With DFT (r2SCAN), we obtain for Ti3Au2Ga in P4/mmm, no. 123 a colour CIELAB (L*) of 76, a colour CIELAB (a*) of -1, a colour CIELAB (b*) of 0.00 and a colour CIELAB (C*) of 1.